DFT results

Ta–Bi pair (neutral atoms, isolated), lowest state found, head-on (180° c.m. scattering), c.m. energies | scalar-relativistic Hartree-Fock (remark: not checked against measurements) | closest-approach distance at 300 eV: 1.041 Å | closest-approach distance at 1000 eV: 0.787 Å | closest-approach distance at 3000 eV: 0.592 Å
MoHOCl3(ads) → MoOCl3(ads) + H(ads) on the Mo(110) surface | rev-vdW-DF2 (remark: this method missed its lab check; only an estimate, as no saddle converged) | reaction barrier measured from the adsorbed reactant: 0.42 eV
amorphous In-Ga-Zn oxide (In:Ga:Zn = 1:4:1), O atom (bonded to 2 Ga and 2 Zn; 2.44 Å from the defect) at an O vacancy holding one H (charge -1; as H on metal; the missing O was bonded to 3 Ga; nearest metals Ga at 1.8 Å, Ga at 2.0 Å, Ga at 2.3 Å, In at 2.8 Å and Ga at 2.9 Å) | DFT (r2SCAN) (remark: such values missed their lab check; a learned potential made the glass; metals trap two of the electrons, and in HSE06 such forms are almost never as stable as charge +1; includes a lasting rearrangement of the glass) | ¹⁷O quadrupolar coupling constant C_Q: -2.42 MHz | electric field gradient asymmetry parameter: 0.80
a shorted capacitor of wurtzite GaN (0001) between WSi2(110) electrodes, 8 cation planes thick, tetragonal WSi2 strained to fit the film, abrupt single-domain model | RPBE on r²SCAN+rVV10 geometries (remark: the same calculation in r2SCAN+rVV10 missed its lab check; the electrode is strained by up to 6.1%; an electrode reconstructed; includes any change in the interface's bonding) | change in electron Schottky barrier height on polarization reversal (P away from minus toward the electrode): -0.86 eV
Y/Ta-codoped ZrO2 in the antipolar Pbca phase, 12.5 cation% Y and 12.5 cation% Ta, no applied stress, one SQS realization with cell contents Zr24Y4Ta4O64 | r²SCAN+rVV10 | mean atomic charge of Y from Bader analysis: 2.25 e | mean atomic charge of Zr from Bader analysis: 2.69 e | mean atomic charge of Ta from Bader analysis: 3.03 e | mean atomic charge of O from Bader analysis: -1.34 e
Q³ α-cristobalite SiO2(101) surface (4.9 SiOH nm⁻²), band of the C-C stretch of CH bonded to two C and Ru (mixed with the skeletal bend at Ru bonded to five C and two O; the lower in wavenumber of 2 such; one mode per cell) at the reacting site after the step O-H* + RuCp2 → O-Ru(C5H5)* + CpH, computational cell 1.6 nm² in area | r²SCAN+rVV10 (remark: such values missed their lab check in r2SCAN+rVV10; the product may have lower forms) | harmonic vibrational wavenumber ν̃: 1119 cm-1 | harmonic band position after H → D exchange: 1061 cm-1
reaction of S(O)2(OH)(OOH) with SiH(SiH3)3 in water to give H2SO4 and Si(OH)(SiH3)3, 1 M undissociated species in pure water, implicit solvent only | DLPNO-CCSD(T)/CBS//B3LYP-D4 plus ωB97M-V/SMD solvation (remark: checked against only a few measurements) | Gibbs free energy of reaction at 25 °C: -421.6 kJ mol⁻¹
H3O⁺-assisted cleavage of the Al–N bond by HF in water for the Al(OH)2(H2O)-NHAl(OH)2(H2O) cluster model of AlN, 3 more waters included explicitly, 1 mol dm⁻³ etchant with its components already associated, metal first takes up the new ligand | PBE0-D3(BJ)/SMD//B3LYP-D4 (remark: this method missed its lab check; the metal has fewer neighbors than in many solids, so may react far more easily than its film; the metal may hold too few waters; ωB97M-V's barriers on metals are below measured ones; forms with a further bridge, which can be much lower, were left out) | overall free-energy barrier ΔG‡ (25 °C, largest climb from the reactants or any earlier minimum): 73.6 kJ mol⁻¹ | log10 k (Eyring, per bond, k in s⁻¹, 25 °C, 1 M preassociated etchant): -0.1
thermal ALD of Al3Ti on Al-terminated Al3Ti(110) from Ti(CH3)2Cp2, then AlH(CH3)2, doses: 10 Pa for 2 s then 100 Pa for 10 s, with 5 s purges | a mean-field microkinetic model on RPBE//rev-vdW-DF2 (worse than guessing on published processes) (remark: this model missed its lab check; the model has no sink for the precursor's carbon, so any that stays limits growth; the cycles deposit an excess of the co-reactant's metal; the co-reactant alone keeps depositing its own metal) | net growth per cycle (GPC) of Al at 100 °C: 530 atoms/nm² | net growth per cycle (GPC) of Ti at 100 °C: 0.00 atoms/nm²
ligand redistribution MoI4(g) + Al(CH3)2Cl(g) → MoClI3(g) + Al(CH3)2I(g) | collision-limit rate theory on ωB97M-V//ωB97X-D3(BJ) (remark: not checked against measurements; no saddle was found, and the real rate may be far lower) | common logarithm of an upper bound on the high-pressure-limit reaction probability per collision at 100 °C: -1.7 | common logarithm of an upper bound on the high-pressure-limit reaction probability per collision at 200 °C: -1.2 | common logarithm of an upper bound on the high-pressure-limit reaction probability per collision at 300 °C: -0.9 | common logarithm of an upper bound on the high-pressure-limit reaction probability per collision at 400 °C: -0.7
Al7BN8 [No. 8], substitutional tin on the aluminum site (Sn_Al), ordered alloy, 4b site with 4 N nearest neighbors at an average distance of 1.90 Å, under the growth conditions most favorable for the defect, Δμ_Sn = 0 eV and Δμ_Al = -2.23 eV relative to the elemental phases | r²SCAN with HSE06 band edges (remark: the host itself is unstable; the chemical potentials are unsure; not checked against measurements) | E_f(q = +1, EF = E_VBM): -0.66 eV | E_f(q = 0, EF = E_VBM): 3.21 eV | E_f(q = -1, EF = E_VBM): 7.24 eV | formation energy with the Fermi level at midgap: 1.89 eV
clean Cu(111) surface versus an a-SiO2 surface with 4.1 OH groups per nm², initial uptake of methoxo(methyl)bis(methylcyclopentadienyl)hafnium after the inhibitor pyridine (100 Pa; a layer with a one-molecule gap in each cell wherever it stays), precursor gas at 10 Pa | transition-state theory on r²SCAN+rVV10 (no better than guessing on published processes) (remark: this method missed its lab check on sticking probabilities; first steps on ideal surfaces, not a film's selectivity; one patch of a glass that a learned potential made; the limits are for a further step that takes 1 s or no time; the reference surface relaxed to a lower form; the slab has a lower form; this approach missed its lab check on selectivity; uptake on Cu(111) may be too low) | lower bound on log10 of the ratio of uptake rates, Cu(111) to SiO2, at 150 °C: -22.9 | lower bound on log10 of the ratio of uptake rates, Cu(111) to SiO2, at 250 °C: -21.4 | lower bound on log10 of the ratio of uptake rates, Cu(111) to SiO2, at 350 °C: -4.3 | upper estimate of log10 of the uptake rate on Cu(111) relative to SiO2 at 150 °C: -9.9 | upper estimate of log10 of the uptake rate on Cu(111) relative to SiO2 at 250 °C: -8.4 | upper estimate of log10 of the uptake rate on Cu(111) relative to SiO2 at 350 °C: 0.0